Calculated properties

Q: What does PBEsol on r2SCAN+rVV10 geometries give for a freestanding corundum-type Al₂O₃ (α phase, R3̄c) nanosheet with (011̄2) faces and a thickness of 8 cation layers (indexed with a = 4.8 Å, b = 4.8 Å, c = 13.0 Å, coverage of 1 NH₃ per 24 Å² on each surface) (remark: not checked against measurements; sensitive to the arrangement of H)?
A: The vacuum-level difference ΔE_vac between the two sides (absolute value) is 0.01 eV.

Task: estimate the CCSD(T)//ωB97X-D3(BJ) result for gaseous IBr (name: iodine monobromide) (remark: not checked against measurements; probably a little low, as the bonds to iodine come out too short).
Answer: vertical EA 1.36 eV and vertical detachment energy (VDE) of the anion 3.15 eV

Task: estimate the BEEF-vdW on rescaled rev-vdW-DF2 geometries result for atomic F on the Al/Co-terminated CoAl(110) surface (1.5 F atoms/nm², most stable site) (remark: the same calculation in rev-vdW-DF2 missed its lab check on pure metals).
Answer: adsorption energy (F taken from gaseous HF minus ½ H2, negative if exothermic) -0.91 eV

Q: What does PBEsol (partly with r2SCAN force constants) + T-matrix and Boltzmann transport give for Ta on B's site in zinc-blende BP [F-43m] (charge +2, Ta relaxed off the site, no free-carrier scattering, 1e20 defects/cm³, 300 K, relaxation-time approximation) (remark: the same calculation in r2SCAN missed its lab check on dopants that give free carriers; from a small supercell, whose images affect the defect strongly)?
A: The phonon frequency at 50% cumulative lattice thermal conductivity is 5.6 THz and the phonon MFP Λ at κ_cum/κ_L = 50% is 60 nm.

Q: What does HSE06 on r2SCAN+rVV10 geometries give for HfO₂ in the monoclinic P21/c phase (epitaxially strained to the (011) plane of the polar phase at -3% biaxial strain, in its own lowest-energy orientation) (remark: not checked against measurements)?
A: The calculated band-gap energy is 5.91 eV.

Task: estimate the CCSD(T) with measured sublimation enthalpies and rev-vdW-DF2's formation energy of the solid result for the reaction Pt(PF3)4(g) + SiH3N(CH3)2(g) → PtSi(s) + HN(CH3)2(g) + 4 PF3(g) + H2(g).
Answer: reaction enthalpy at 298 K 0.45 eV

Task: estimate the PBEsol result for Al_Hf in a stack of (010)-oriented m-HfO₂ between (111)-oriented Pt electrodes (distance to the outermost electrode plane 3.1 Å, interface 1, in HfO₂ (monoclinic), coordination 7 O, sheet density 9.4×10¹³ cm⁻²) (remark: one site in one model; the defect moves or rebonds away from this site).
Answer: number of electrons donated to the metal gate by the defect, Bader partitioning -0.44 and QTAIM atomic charge of Al 2.53 e

Task: estimate the RPBE on rescaled r2SCAN geometries result for a freestanding 0.48-nm-diameter nanowire oriented along the [101̄0] direction of osmium [P6₃/mmc, hexagonal] (6 atoms per unit cell).
Answer: Fermi-level DOS per atom 1.67 states/(eV atom)

Task: estimate the r2SCAN ΔSCF on r2SCAN+rVV10 geometries result for a surface Si atom (bonded to O, Si and Ge, and to C of the adsorbate; 1.4 Å below the adsorbate-free surface's top heavy atom) beside reacted InMe3 (split into C2H6In (on Ge and O) and CH3 (on Si)) on Si0.5Ge0.5(100), with OH on each dimer's Si and H on its Ge, on alternate sides of the row (coverage 0.82 per nm²) (remark: its lab check passed, but had no case like this; one random arrangement of the alloy; other products may be lower).
Answer: Si 2p3/2 binding energy (referenced to the vacuum level of the adsorbate-free surface, calibrated to one measured line) 104.62 eV, Si 2p3/2 relative binding energy (substrate line set to zero) 0.99 eV, ΔBE_initial(Si 2p3/2) vs. substrate peak 0.33 eV and Si 2p3/2 XPS shift due to final-state effects, measured from the substrate's own peak 0.66 eV

Q: What does r2SCAN + spin-orbit coupling + Boltzmann transport give for NiAs-type SnCu (remark: the same calculation in r2SCAN missed its lab check)?
A: The phonon-limited electrical resistivity along a at 295 K is 5.53 micro-ohm cm, the ρ_ph along the c axis at 295 K is 7.34 micro-ohm cm and the average electrical resistivity over crystal directions at 295 K, phonon scattering only is 6.03 micro-ohm cm.

Q: What does HSE06 on r2SCAN geometries give for an O atom (bonded to 2 In, 1 Ga and 1 Zn; 2.76 Å from the defect) at interstitial H (charge -1; as a hydroxyl; nearest metals Zn at 2.5 Å, Ga at 2.9 Å, In at 2.9 Å, Ga at 2.9 Å and In at 3.0 Å) in a-In–Ga–Zn–O with cation ratio In:Ga:Zn = 3:1:2 (remark: such values missed their lab check; a learned potential made the glass; it may ionize in a larger cell; metals trap two of the electrons, and in HSE06 such forms are almost never as stable as charge +1)?
A: The ¹⁷O quadrupolar coupling constant C_Q is 3.27 MHz.

Task: estimate the r2SCAN result for decohesion between adjacent (310) planes in ruthenium aluminide [Pm3̄m, cubic] (ruthenium and aluminum in the top layer of each fracture surface, split between planes spaced 0.94 Å apart) (remark: r2SCAN probably overstates the clean faces' magnetism).
Answer: largest magnetic moment on any atom after rigid separation by 0.6 Å 0.44 Bohr magnetons, largest magnetic moment on any atom after rigid separation by 0.8 Å 0.61 Bohr magnetons, largest magnetic moment on any atom after rigid separation by 1.05 Å 0.73 Bohr magnetons, largest magnetic moment on any atom after rigid separation by 1.4 Å 0.88 Bohr magnetons, largest magnetic moment on any atom after rigid separation by 1.9 Å 1.00 Bohr magnetons and largest magnetic moment on any atom after rigid separation by 2.6 Å 1.07 Bohr magnetons

Q: What does r2SCAN give for the B_C–v_C pair in cubic diamond (carbon) (most stable configuration of each charge state)?
A: The relaxation volume in charge state -1 with the Fermi level at the valence band maximum is 1.2 Å^3, the relaxation volume for q = -1, E_F at the CBM is 0.4 Å^3, the dE_f/dε_∥ ((001) biaxial strain, tension positive, charge state -1, E_F = E_VBM) is -62 meV/%, the lowest slope of formation energy vs. tensile strain among defect orientations, uniaxial stress along [110], charge -1, Fermi level at the valence band maximum is -89 meV/% and the maximum strain derivative of the defect formation energy over orientations, uniaxial tension along [110], charge state -1, Fermi level at the VBM is 28 meV/%.

Task: estimate the PBE0-D3(BJ)//ωB97X-D3(BJ) result for the AlH₂⁻ + I dissociation channel of electron attachment to an isolated AlH₂I molecule (remark: not checked against measurements).
Answer: thermodynamic energy threshold E_thr at 0 K 2.56 eV

Task: estimate the ωB97M-V//ωB97X-D3(BJ) result for Cl atom loss from gas-phase CoClBr⁻ to give CoBr⁻ (remark: not checked against measurements; a ground state's spin is unsure).
Answer: 0 K dissociation energy 5.33 eV

Task: estimate the LDA result for w-AlN:Y with Y at 33.3% of cation sites (cell and ions relaxed to zero stress, single Al₃₂Y₁₆N₄₈ SQS cell).
Answer: c-axis longitudinal speed of sound under open-circuit conditions 7.88 km/s

Q: What does ωB97M-V without VV10//ωB97X-D3(BJ) give for gaseous Sb4 (name: tetraantimony)?
A: The electric dipole moment is 0.00 D.

Q: What does rev-vdW-DF2 give for SiI2N(C(CH3)(NCH3))(CH3) adsorbed on Si-terminated MnP-type RhSi(011) (axes b < a < c) (remark: some starts fell apart, so it may be short-lived)?
A: The length of the N–Si bond in the adsorbed state is 1.89 Å and the longest Si-I bond length in the adsorbate is 2.90 Å.

Q: What does r2SCAN+rVV10 give for tetragonal (P42/nmc) ZrO2 with Sr on 6.25% of the cation sites and compensating vacancies on 3.12% of the O sites (stress-free, one quasi-random Zr30Sr2O62 cell) (remark: not checked against measurements)?
A: The mean high-frequency relative permittivity is 4.99.

Q: What does PBEsol ΔSCF on r2SCAN+rVV10 geometries give for a C atom (in a molecule with no bond to the surface; bonded to 2 O and C) of intact adsorbed CF3COOH on α-cristobalite SiO2(101) with 4.9 single silanols per nm² (coverage 0.61 per nm²) (remark: not checked against measurements; less sure, as electrons probably drifted into a level that the hole pulls down)?
A: The C 1s binding energy shift relative to C bonded to 2 O and C in gas-phase CF₃COOH is -0.60 eV.

Task: estimate the rev-vdW-DF2 result for CH₃C(CH₂)NCHCNC on Ni-terminated δ-Ni₂Si(100), axes b < a < c.
Answer: shortest adsorbate-to-substrate C–Ni bond distance 1.90 Å, shortest adsorbate-to-substrate N–Si bond distance 1.95 Å, shortest adsorbate-to-substrate N–Ni bond distance 2.18 Å, longest C-N bond length in the adsorbate 1.43 Å and longest carbon-carbon bond length in the adsorbate 1.50 Å

Task: estimate the r2SCAN+rVV10 result for Al at the coincidence interface of Cu(111) with two sheets of graphene (one solute atom per 0.66 nm², matched at 12:13 surface cells, rotated by 16.1°, graphene strained by -1.5% and -1.5%) (remark: not checked against measurements; an idealized interface, with no sites tried inside the graphene).
Answer: min E_seg vs. substitutional solute in bulk Cu (E_seg < 0: segregation favored) -0.08 eV

Q: What does LAK on r2SCAN geometries give for a Ga atom (bonded to 5 O; to 6 O without the defect; 2.54 Å from the defect) at an O vacancy (charge +2; the missing O was bonded to 1 In, 2 Ga and 1 Zn; nearest metals Ga at 2.3 Å, In at 2.4 Å, Ga at 2.5 Å, Ga at 2.8 Å and Zn at 2.9 Å) in InGaZnO₄ in the amorphous phase (remark: such values missed their lab check; a learned potential made the glass)?
A: The ⁷¹Ga C_Q is 12.9 MHz.

Q: What does ωB97M-V/SMD//B3LYP-D4 give for the second transition state (TS2) for breaking the Si-N bond of the Si3N4 model cluster Si(NH₂)₂F-NHSiH₃ with HF in water (6 further explicit waters, etchant at 1 mol/L, associative path; at this point: Si-O forms)?
A: The Wiberg index of the scissile Si–N bond to the leaving group is 0.70, the IAO partial charge of the central Si is 1.85 e, the IAO-derived partial atomic charge on the N being displaced is -1.21 e and the bond order (Wiberg) of the nascent Si–O bond is 0.15.

Task: estimate the HSE06 on r2SCAN geometries result for a Zn atom (bonded to 4 O; 3.45 Å from the defect) at an O vacancy (charge 0; the missing O was bonded to 3 In and 1 Zn; nearest metals Zn at 1.9 Å, In at 2.1 Å, In at 2.2 Å, In at 2.7 Å and Zn at 3.3 Å) in amorphous In-Zn oxide (In:Zn = 1:1) (remark: such values missed their lab check; a learned potential made the glass; the structure isn't a minimum in HSE06; it may ionize in a larger cell).
Answer: zinc-67 quadrupolar coupling C_Q 11.8 MHz

Task: estimate the transition-state theory on optB88-vdW//r2SCAN+rVV10 result for the reaction Ru(tmm)(CO)3 → Ru(tmm)(CO)2* + CO (Ru(tmm)(CO)3 = tricarbonyl(trimethylenemethane)ruthenium) at a full inhibitor layer of acetic acid (bound by AcOH + OH* → C2H3O2* + H2O; 4.1 per nm²) on amorphous TiO₂ with 4.1×10¹⁴ OH/cm² (cell footprint 1.46 nm², gas pressure set to 10 Pa) (remark: not checked against measurements; an unconfirmed saddle; one patch of a glass that a learned potential made; with estimated vibrations).
Answer: Arrhenius activation energy E_a with the adsorbed state as initial state, T = 250 °C 1.84 eV, log k (base 10, k in s⁻¹) for the surface reaction from the adsorbed state at 250 °C -5.0, log10 of the backward rate constant (s⁻¹) at 250 °C 8.7 and log10 of the probability of reaction per gas-surface collision at 250 °C -14.2

Task: estimate the scalar-relativistic PBE0 result for an isolated neutral He–Te atom pair (lowest-energy electronic solution found, head-on encounter, energy as E_CM) (remark: not checked against measurements).
Answer: distance of closest approach r_0 at E = 1000 eV 0.2872 Å and distance of closest approach r_0 at E = 3000 eV 0.1641 Å

Task: estimate the RPBE//rev-vdW-DF2 result for SiH₃ adlayer on the Si-terminated MoSi₂(112) surface (tetragonal phase) (in-plane cell area 1.24 nm²) (remark: not checked against measurements).
Answer: average formation energy per adsorbed species at 0.8 per square nanometre, relative to SiH₄ and H₂ in the gas phase -0.51 eV, average formation energy per adsorbed species at 2.4 per square nanometre, relative to SiH₄ and H₂ in the gas phase -0.44 eV, average formation energy per adsorbed species at 3.2 per square nanometre, relative to SiH₄ and H₂ in the gas phase -0.41 eV, average formation energy per adsorbed species at 4.8 per square nanometre, relative to SiH₄ and H₂ in the gas phase -0.28 eV, average formation energy per adsorbed species at 5.6 per square nanometre, relative to SiH₄ and H₂ in the gas phase -0.13 eV and average formation energy per adsorbed species at 6.5 per square nanometre, relative to SiH₄ and H₂ in the gas phase 0.02 eV

Q: What does LAK on r2SCAN geometries give for an O atom (of a hydroxyl; neighbours Zn at 2.05 Å (which has 4 O), In at 2.21 Å (6 O), Zn at 2.25 Å (5 O); H at 0.989 Å; 0.99 Å from the defect) at interstitial H (charge -1; as a hydroxyl; nearest metals Zn at 2.0 Å, Zn at 2.2 Å, Zn at 2.6 Å, In at 2.6 Å and Zn at 2.7 Å) in amorphous In-Zn-O with In:Zn = 1:3 (remark: such values missed their lab check; a learned potential made the glass; it may ionize in a larger cell; metals trap two of the electrons, and in HSE06 such forms are almost never as stable as charge +1)?
A: The ¹⁷O quadrupolar coupling constant C_Q is -4.88 MHz and the η_Q is 0.27.

Q: What does RPBE on rescaled r2SCAN geometries give for one H atom captured by the Ti monovacancy in titanium monosilicide [Pnma, orthorhombic] (hydrogen with 3 Ti and 4 Si in its coordination shell) (remark: not checked against measurements)?
A: The E_b of interstitial H to the vacancy (no ZPE, E_b > 0 for attraction) is 0.25 eV and the E_b(H–vacancy) for interstitial H (positive = bound, incl. r²SCAN ZPE) is 0.27 eV.

Q: What does r2SCAN give for magnesium oxide [Fm3̄m, cubic] (under [100] uniaxial tensile stress) (remark: past the first instability in r2SCAN)?
A: The minimum Mg–O distance at maximum stress among atoms that are neighbors in the unstrained crystal is 2.04 Å and the max. Mg-O interatomic distance at max. stress (zero-strain neighbor list) is 2.46 Å.

Q: What does HSE06-D3(BJ)//r2SCAN+rVV10 give for the reaction O-H* + SiMe3(NMe2) → O-SiMe3* + HNMe2 (SiMe3(NMe2) = (dimethylamino)trimethylsilane) on β-Si₃N₄(0001) surface with OH and NH densities of 6.0 and 6.0 nm⁻², respectively (A = 1.50 nm² per cell) (remark: r2SCAN+rVV10 missed its lab check on barriers; a higher saddle may lie on the way; the saddle covers only part of the step; the slab has a lower form)?
A: The activation energy from the adsorbed state is 0.62 eV and the TS energy relative to separated reactants is -0.36 eV.